## baddeleyite-type HfO2, oxygen-site fluorine neighboring a hydrogen interstitial (F(O)–H(i)), charge state -1, total spin 1/2, O site with CN = 3 (avg. O–Hf 2.08 Å), point group ≈ C1
PBEsol on HSE06 geometries results
remark: this charge is never the stable one
sum of F atomic spin populations: 0.01 electrons
sum of H atomic spin populations: 0.00 electrons
sum of Hf atomic spin populations: 0.63 electrons
sum of O atomic spin populations: 0.36 electrons

## InGaZnO4 (P2/m, #10), fluorine interstitial (F(i)), Ga and Zn arranged in rows, +2 charge state, total spin 3/2, symmetry close to Cs
DFT-HSE06 results
sum of F atomic spin populations: 0.04 electrons
sum of Ga atomic spin populations: -0.05 electrons
sum of In atomic spin populations: -0.01 electrons
sum of O atomic spin populations: 2.99 electrons
sum of Zn atomic spin populations: 0.03 electrons

## Si-I, silicon vacancy neighboring a fluorine interstitial (V(Si)–F(i)), charge state -1, S = 1, approximately C_3v symmetry
PBEsol on HSE06 geometries results
sum of F atomic spin populations: 0.05 electrons
sum of Si atomic spin populations: 1.96 electrons